First-principles data

Compound; Case; Method; Remark; Result
beta-Si3N4; Au-for-Si substitution, most favourable atomic arrangement for each defect charge; HSE06; "the supercell may bias an open shell's anisotropy; not checked against measurements"; "slope of the formation energy with tensile biaxial strain in the (001) plane (charge -2, Fermi level at the valence band top) -334 meV/%; slope of the formation energy with tensile strain under uniaxial stress along [100] (charge -2, Fermi level at the valence band top, minimum over orientations) -185 meV/%; slope of the formation energy with tensile strain under uniaxial stress along [100] (charge -2, Fermi level at the valence band top, maximum over orientations) 4 meV/%"
gas-phase dissociation RhCp(C2H4)⁺ → RhCp + C2H4⁺; -; ωB97M-V//ωB97X-D3(BJ); not checked against measurements; dissociation energy at 0 K 5.30 eV
(100) HfF4 surface; reaction Hf(PMe3)* + PMe3(g) → Hf(PMe3)2* at a top Hf atom (originally bonded to 6 F), surface unit cell of 1.52 nm²; ωB97M-V//r²SCAN+rVV10; "not checked against measurements; a state may be metastable"; reaction energy of the ligand's uptake -0.55 eV
a-In-Ga-O (cation ratio In:Ga = 2:1); "O atom (bonded to 2 In and 1 Ga; 2.83 Å from the defect) at an O vacancy (charge +2; the missing O was bonded to 3 In and 1 Ga; nearest metals Ga at 2.1 Å, In at 2.4 Å, In at 2.6 Å, Ga at 3.2 Å and In at 3.3 Å)"; HSE06 on r²SCAN geometries; "such values missed their lab check; a learned potential made the glass"; quadrupole coupling C_Q of ¹⁷O 4.60 MHz
reaction Ir(acac)3* + H* → Ir(acac)2* + Hacac* on Al/Ir-terminated IrAl(110); Hacac: acetylacetone (enol), acac: acetylacetonate; RPBE//rev-vdW-DF2; "the path may rise further; only an estimate, as no saddle converged"; activation barrier from the separately adsorbed reactants 1.53 eV
P_Ru at the Σ3 (112)[1-10] STGB in CsCl-type RuAl; solute coverage of one atom per 0.87 nm²; r²SCAN; "not checked against measurements; the host has moments that may be an artifact"; "Rice-Wang change in the work of separation per solute atom (negative if embrittling) (solute at its most stable site on either fracture surface) -3.27 eV; change in the work of separation per area (solute at its most stable site on either fracture surface) -0.60 J/m²; free-surface segregation energy from a substitutional site in bulk RuAl (negative if bound) (solute at its most stable site on either fracture surface) -4.30 eV"
one added water molecule (whole or as two hydroxyls) in amorphous Ga-Zn oxide (Ga:Zn = 2:1); at a site beside a void where it rests at charge 0 as a whole molecule, with O bonded to Zn at 2.14 Å; HSE06 (relaxed in HSE06); "a learned potential made the glass; not checked against measurements, and a related check on crystals missed; one site in one model; includes a lasting rearrangement of the glass"; energy as two hydroxyls less that as the whole molecule -0.01 eV
Si0.5Ge0.5(100)-(2×1), with one F on each dimer atom; "etch step F(g) → F (on its neighbour Ge), with none of the surface's bonds parted (the first reaction of F• near the Ge-Ge back bond of (*Ge)GeF3; once the site has reacted with 2 F2), surface unit cell of 1.22 nm²"; HSE06-D3(BJ)//r²SCAN+rVV10; "not checked against measurements; its electronic state is in doubt; one random arrangement of the alloy; the product is barely a minimum"; reaction energy (from the separated reactants to the product) -2.36 eV
(010)-oriented monoclinic HfO2 between (110)-oriented tungsten electrodes with an additional 5.6 oxygen atoms per square nanometre; "W atom (bonded to 3 O at 2.11 to 2.46 Å and 7 W at 2.65 to 3.23 Å; in the electrode's outer plane) in a stack"; r²SCAN; one small model of the interface; Bader charge of W (ground state) 0.68 e
hydroxylated alpha-phase Al2O3 (0001) with 15.3 × 10¹⁴ bridging OH groups per cm²; "C atom (in C6H16HfN2; bonded to 2 H, N and C; C-N 1.45 Å, C-C 1.53 Å) of the adsorbed product of the step O-H* + O-Hf(NEtMe)3* → (O)2Hf(NEtMe)2* + HNEtMe (earlier: Hf(NEtMe)4 binds at O-H and loses NEtMe as HNEtMe), at a coverage of 0.73/nm²"; PBEsol ΔSCF on r²SCAN+rVV10 geometries; "not checked against measurements; the product may have lower forms"; core-level C 1s binding-energy shift (relative to C bonded to 2 H, N and C in gaseous Hf(NEtMe)4) -0.86 eV
bilayer of GaSe-type Ga2SSe (Se-Ga-Ga-S from the bottom) on H-MoTe2 in AbA AccA stacking; stacking written from the bottom layer up, anion sites capitalized, lattice mismatch fully accommodated by strain; LDA; not checked against measurements; "energy relative to AbA BaaB stacking 71.45 meV per unit cell; interlayer spacing between the facing atomic planes 3.952 Å; electrostatic potential step (vacuum above minus below) -217.0 mV"
amorphous SiO2 with 4.1 OH per nm², carrying the product of O-H* + Ru(PhEt)(Et-chd) → O-Ru(PhEt)(Et-chd·H)*; H2 adsorbed, 1.45 nm² cell; rev-vdW-DF2//r²SCAN+rVV10; "not checked against measurements; one patch of a glass that a learned potential made; the precursor's own reaction is doubtful; the slab has a lower form"; molecular adsorption energy (negative if bound) -0.08 eV